| Formula | Space group | Case | Functional | Figure of merit zT at 900 K and optimal electron doping, with κl scaled from its 300 K value |
|---|---|---|---|---|
| tetragonal CdSe5Zn4 | I-4, No. 82 | temperature: 300 | derived from AMSET without the carriers' screening of phonons (r2SCAN's bands fitted to HSE06's, with spin-orbit coupling), and from the phonons' Boltzmann equation (r2SCAN) | 0.166 |